When a neutral Te-site vacancy (site 2 of 2) in strontium telluride (Sr4Te3) (R-3m, #166) (28-atom supercell, Sr-rich conditions) is calculated with DFT (LDA) (remark: doubtful: it includes the strain energy of another functional's geometry), the formation energy E_f is 1.3 eV.
When a neutral In vacancy in SrPdIn (P31m) (27-atom cell, from the pure elements) is calculated with MS-PBEl (remark: doubtful: it includes the strain energy of another functional's geometry), the formation energy E_f is 1.3 eV.
When a neutral O-site vacancy (next to 6 Zn) in magnesium zinc oxide (MgZn5O6) (C2/m, #12) (pure-element reservoirs, 36-atom supercell) is calculated with TM (remark: doubtful: it includes the strain energy of another functional's geometry), the formation energy E_f is 4.2 eV.
We ran DFT (r2SCAN) on a neutral interstitial N atom in Sc6SbAs3S2 (P-1, #2) (pure-element reservoirs, 36-atom supercell) and found that its formation energy E_f is 0.6 eV.
We ran hybrid DFT (HSE06) on a neutral In-site vacancy (next to 4 In and 8 Ir) in Ir5In3 intermetallic (Cmmm, #65) (32-atom supercell, In-rich conditions) (remark: doubtful: it includes the strain energy of another functional's geometry) and found that its formation energy E_f is 3.0 eV.
We ran SevenNet-0 (machine-learned potential) on a neutral Sr vacancy (site 2 of 2) in Sr2NiCu (R3m) (28-atom cell, from the pure elements) and found that its formation energy E_f is 1.7 eV.
When a neutral Nb-on-Ta antisite (site 2 of 3) in Ta5NbMo6 intermetallic (Immm, #71) (pure-element reservoirs, 24-atom supercell) is calculated with DFT (PBEsol), the formation energy E_f is 0.1 eV.
When a neutral Ti-site vacancy (site 1 of 2) in zirconium titanium chromium nitride (Zr2Ti2CrN5) (I4mm, #107) (pure-element reservoirs, 50-atom supercell) is calculated with DFT (PBEsol) (remark: not the ground state), the formation energy E_f is 3.8 eV.
When a neutral interstitial N atom in ZnGaBi intermetallic (F-43m, #216) (pure-element reservoirs, 24-atom supercell) is calculated with DFT (r2SCAN) (remark: doubtful), the formation energy E_f is 1.1 eV.
When a neutral native S interstitial in Sc4PSe2S (P2/m, #10) (pure-element reservoirs, 32-atom supercell) is calculated with MACE-MPA-0 (machine-learned potential), the formation energy E_f is 2.2 eV.
We ran DFT (r2SCAN) on a neutral Br vacancy in KSrBr3 (R-3) (30-atom cell, from the pure elements) and found that its formation energy E_f is 4.5 eV.
When a neutral vanadium-on-Fe antisite in VFePt2 intermetallic (P4/mmm, #123) (pure-element reservoirs, 32-atom supercell) is calculated with PET-OMat-S (machine-learned potential), the formation energy E_f is -0.4 eV.
We ran r2SCAN+SOC on a neutral P vacancy in In4PAs2Sb (P-42m) (32-atom cell, from the pure elements) (remark: doubtful: it includes the strain energy of another functional's geometry) and found that its formation energy E_f is 2.4 eV.
We ran OFR2 on a neutral Te-on-Se antisite (next to 2 Mo and 1 Nb) in a sheet of NbMo2Se4Te2 (pure-element reservoirs, 27-atom supercell) (remark: doubtful: it includes the strain energy of another functional's geometry) and found that its formation energy E_f is 0.6 eV.
We ran DFT (r2SCAN) on a neutral Sn vacancy (5-fold site) in La2Rh4GaSn3 (P-4m2) (30-atom cell, from the pure elements) and found that its formation energy E_f is 2.7 eV.
We ran DFT (r2SCAN) on a neutral Ni interstitial in Pt2Ni2Cu2Al9 (P3m1) (45-atom cell, from the pure elements) and found that its formation energy E_f is -0.3 eV.
When a neutral O-site vacancy in Pu2O2S (P-3m1, #164) (pure-element reservoirs, 30-atom supercell) is calculated with TM (remark: doubtful: it includes the strain energy of another functional's geometry), the formation energy E_f is 5.5 eV.
We ran DFT (PBEsol) on a neutral B-site vacancy in magnesium platinum boride (Mg2Pt6B) (Fm-3m, #225) (pure-element reservoirs, 36-atom supercell) and found that its formation energy E_f is 1.8 eV.
We ran MS-B86bl on a neutral interstitial C atom in Ag2CuAl intermetallic (P2/m, #10) (pure-element reservoirs, 32-atom supercell) (remark: doubtful: it includes the strain energy of another functional's geometry) and found that its formation energy E_f is 2.6 eV.
When a neutral Ti-on-Rh antisite in Ti4Rh3 intermetallic (R-3, #148) (28-atom supercell, Rh-rich conditions) is calculated with hybrid DFT (HSE06) (remark: doubtful: it includes the strain energy of another functional's geometry), the formation energy E_f is 2.9 eV.
We ran DFT (r2SCAN) on a neutral In-on-Au antisite in gold indium oxide (AuInO2) (R-3m, #166) (pure-element reservoirs, 28-atom supercell) and found that its formation energy E_f is -1.0 eV.
When a neutral native Ir interstitial in Ca3Ir2Ga intermetallic (R-3c, #167) (pure-element reservoirs, 24-atom supercell) is calculated with DFT (LDA) (remark: doubtful: it includes the strain energy of another functional's geometry), the formation energy E_f is -0.3 eV.
When a neutral Sc vacancy in ScVF6 (Fm-3m) (32-atom cell, from the pure elements) is calculated with r2SCAN+rVV10 (remark: doubtful: the run may have ended in a false, metastable or unconverged electronic or spin state), the formation energy E_f is 9.1 eV.
We ran r2SCAN+D3(BJ) on a neutral In vacancy (site 3 of 4) in In7NP6 (Imm2) (28-atom cell, from the pure elements) and found that its formation energy E_f is 4.9 eV.
When a neutral Pd-site vacancy (next to 4 Ge, 4 Ni, 4 Pd and 1 Si) in Pd2Ni2GeSi (P4mm, #99) (pure-element reservoirs, 24-atom supercell) is calculated with r2SCAN+rVV10, the formation energy E_f is 1.8 eV.
We ran SG4 on a neutral Ru-on-Nb antisite in Nb2RuIr9 intermetallic (P4/mmm, #123) (pure-element reservoirs, 48-atom supercell) (remark: doubtful: it includes the strain energy of another functional's geometry) and found that its formation energy E_f is 2.7 eV.
When a neutral F vacancy in InCdGaF6 (P312) (27-atom cell, from the pure elements) is calculated with DFT (PBEsol) (remark: doubtful), the formation energy E_f is 4.8 eV.
When a neutral Nb-on-Zr antisite in zirconium niobium vanadium nitride (ZrNb4VN6) (R3, #146) (pure-element reservoirs, 48-atom supercell) is calculated with PET-MAD-S 1.6 (machine-learned potential), the formation energy E_f is 1.2 eV.
We ran SevenNet-l3i5 (machine-learned potential) on a neutral Cd vacancy (site 4 of 6) in Cd6ZnS4Se3 (R3m) (42-atom cell, from the pure elements) and found that its formation energy E_f is 3.3 eV.
We ran DFT (LDA) on a neutral Cu-site vacancy (next to 10 Cu) in calcium copper silicide (CaCu11Si) (P-1, #2) (pure-element reservoirs, 26-atom supercell) (remark: doubtful: it includes the strain energy of another functional's geometry) and found that its formation energy E_f is 1.8 eV.
When a neutral Te-site vacancy in Pt3S4Te2 (C2/m, #12) (pure-element reservoirs, 27-atom supercell) is calculated with DFT (LDA) (remark: doubtful: it includes the strain energy of another functional's geometry), the formation energy E_f is 2.0 eV.
When a neutral native Sr interstitial in strontium yttrium selenide (Sr4YSe5) (I4/m, #87) (pure-element reservoirs, 30-atom supercell) is calculated with SCAN (remark: doubtful: it includes the strain energy of another functional's geometry), the formation energy E_f is 4.9 eV.